W substituting for Nb in NbV2Al (space group Fm-3m) (1 in 8) was studied in PBEsol, where its a equals 6.170 Å, its mean dopant–neighbour distance over the 8 closest atoms equals 2.636 Å and its relative change in mean atomic volume equals -0.789 %.